monoclinic Cr2NiCuO8 (C2/m), (110)-oriented surface, O-terminated, with Cr and 3 O beneath, from the bulk band edges
functional: HSE06
EA: 6.99 eV